- RbScSe3Zn in Cmcm: r²SCAN enthalpy of formation -1.54 eV/atom
- Ga4Ni4Y3 in Immm: r²SCAN enthalpy of formation -0.60 eV/atom